indium zinc oxide (amorphous, 1 In per 5 Zn), In atom (bonded to 5 O; 3.60 Å from the defect) at an O vacancy holding one H (charge +1; as H on metal; the missing O was bonded to 4 Zn; nearest metals Zn at 1.9 Å, Zn at 2.0 Å, Zn at 2.1 Å, Zn at 2.1 Å and Zn at 3.5 Å) by LAK on r2SCAN geometries (remark: such values missed their lab check, which had only other elements; a learned potential made the glass) => ¹¹⁵In quadrupolar coupling constant C_Q -153 MHz
amorphous Ga-Zn oxide (Ga:Zn = 2:1), Zn atom (bonded to 4 O at 1.93 to 1.98 Å), defect-free, quenched sample 6 by r2SCAN with semicore states (remark: such values missed their lab check; a learned potential made the glass) => C_Q(⁶⁷Zn) -17.0 MHz
GaF3(01-12) with one added GaF3 unit, ligand transfer F* + Hhfac → hfac* + HF, which hands hfac to the added Ga atom (originally bonded to 6 F), 2.01 nm² cell by RPBE//r2SCAN+rVV10 (remark: not checked against measurements) => E(most strongly bound state found) − E(separated reactants) -0.41 eV
β-gallia, Fe-Ca pair (FeGa–CaGa), charge -1, spin 5/2, on the Ga site with 6 O at a mean 2.00 Å and the Ga site with 6 O at a mean 2.00 Å, about C1 symmetry, nucleus: O with 1 Ga at 1.80 Å, 1 Fe at 1.88 Å and 1 Ca at 2.21 Å, 1.88 Å from the atom with the most spin by HSE06 => p contribution to the site's PAW-sphere spin magnetisation 0.150 electrons
the reaction HCOOH* → HCO* + OH* on Ru(0001) precovered with 1.3 cod per nm², 1.59 nm² cell, cod: 1,5-cyclooctadiene by optB88-vdW//rev-vdW-DF2 (remark: not checked against measurements) => reaction energy with each species adsorbed separately -0.49 eV
boron arsenide in F-43m, #216, mode I cleavage on (111), fracture surfaces ending in B and As layers respectively, originally 2.07 Å apart by r2SCAN+rVV10 on r2SCAN geometries (remark: not checked against measurements) => maximum traction under rigid separation (estimated at the r2SCAN peak-traction opening) 32.7 GPa
the reaction H2O2* → 2 OH* on Rh(111) precovered with 3.0 CH2CHCH2 per nm², 1.01 nm² cell by rev-vdW-DF2 (remark: this method missed its lab check on clean surfaces' barriers) => energy barrier for the surface reaction from the adsorbed initial state 0.03 eV, reverse E_a relative to isolated adsorbed products 2.78 eV
inverse spinel zinc orthostannate in P4122, #91, C interstitial defect (C_i) by r2SCAN => carbon Bader net charge at a total defect charge of +4 2.29 e, carbon Bader net charge at a total defect charge of +2 1.25 e, carbon Bader net charge at a total defect charge of +1 0.52 e, carbon Bader net charge at a total defect charge of 0 0.33 e